{"formula": "amorphous In-Zn oxide (In:Zn = 2:1)", "case": "In atom (bonded to 5 O; to 6 O without the defect; 3.64 Å from the defect) at an O vacancy (charge 0; the missing O was bonded to 1 In and 2 Zn; nearest metals Zn at 1.7 Å, In at 1.8 Å, Zn at 2.4 Å, In at 3.5 Å and In at 3.5 Å)", "xc": "DFT (r2SCAN)", "remark": "not checked against measurements; a learned potential made the glass; includes a lasting rearrangement of the glass; with the core hole its sign may differ", "initial-state In 1s binding-energy shift (relative to its element's mean in the defect-free film) [eV]": 0.46, "initial-state In 1s binding-energy shift (relative to the same atom without the defect) [eV]": 0.12}
{"formula": "amorphous In-Zn mixed oxide with a molar In-to-Zn ratio of 5:1", "case": "In atom (with a share of the trapped electrons; neighbours O at 2.12, 2.15 and 2.18 Å; nearest metal Zn at 2.76 Å; 1.23 Å from the defect) at an O vacancy (charge 0; the missing O was bonded to 2 In and 1 Zn; nearest metals In at 1.2 Å, In at 2.1 Å, Zn at 2.2 Å, Zn at 3.1 Å and In at 3.4 Å)", "xc": "DFT (r2SCAN)", "remark": "not checked against measurements; a learned potential made the glass; with the core hole its sign may differ", "initial-state In 1s binding-energy shift (relative to its element's mean in the defect-free film) [eV]": 0.66, "initial-state In 1s binding-energy shift (relative to the same atom without the defect) [eV]": 0.69}
{"formula": "amorphous In-Ga mixed oxide with a molar In-to-Ga ratio of 2:1", "case": "In atom (with a share of the trapped electrons; neighbours O at 2.07, 2.19, 2.39, 2.43 and 2.49 Å; nearest metal Ga at 2.71 Å; 2.65 Å from the defect) at interstitial H (charge -1; as a hydroxyl; nearest metals Ga at 2.3 Å, Ga at 2.4 Å, In at 2.6 Å, In at 2.8 Å and Ga at 3.0 Å)", "xc": "DFT (r2SCAN)", "remark": "not checked against measurements; a learned potential made the glass; it may ionize in a larger cell; metals trap two of the electrons, and in HSE06 such forms are almost never as stable as charge +1; includes a lasting rearrangement of the glass; without the cell's charged background, about 0.2 eV higher per unit of positive charge; with the core hole its sign may differ", "initial-state In 1s binding-energy shift (relative to its element's mean in the defect-free film) [eV]": 0.06, "initial-state In 1s binding-energy shift (relative to the same atom without the defect) [eV]": 0.30}